Within DFT (PBEsol), tetragonal AuHf2 (I4/mmm, no. 139) is found to have a formation energy per atom of -0.4 eV per atom. Within WC, trigonal In2CuAg (P-3m1, no. 164) is found to have a formation energy per atom of 0.0 eV per atom. tetragonal InTi2 (I4/mmm, no. 139) was studied in LAK (remark: doubtful: it includes the strain energy of another functional's geometry), where its formation energy per atom equals -0.1 eV per atom. cubic Ga6La (Pm-3m, no. 221) was studied in MACE-MPA-0 (machine-learned potential), where its formation energy per atom equals 0.2 eV per atom. Within DFT (PBE), NbMo2B6 (R-3m) is found to have a formation energy per atom of -0.5 eV per atom. Within DFT-LDA, chalcopyrite GaLiTe2 is found to have a formation energy per atom of -0.6 eV per atom. Within DFT-LDA, cubic MgAu2Sc (Fm-3m, no. 225) is found to have a formation energy per atom of -0.8 eV per atom. Within DFT (PBE), ZrTi2N3 (P-3m1) (remark: doubtful: it includes the strain energy of another functional's geometry) is found to have a formation energy per atom of -1.8 eV per atom. Within DFT (PBE), tetragonal Cu2AgNi (I4/mmm, no. 139) (remark: doubtful: it includes the strain energy of another functional's geometry) is found to have a formation energy per atom of 0.1 eV per atom. tetragonal Al2CuTi (P4/mmm, no. 123) was studied in r2SCAN meta-GGA, where its formation energy per atom equals -0.4 eV per atom. When InSb (F-43m) is measured, the formation enthalpy is -7.44 kcal/mol (298 K). Within PET-OMAD-S (machine-learned potential), rocksalt InSb is found to have a formation energy per atom of 0.0 eV per atom. Within PBEsol+D3, rhombohedral Ca2AsI (R-3m, no. 166) is found to have a formation energy per atom of -1.7 eV per atom.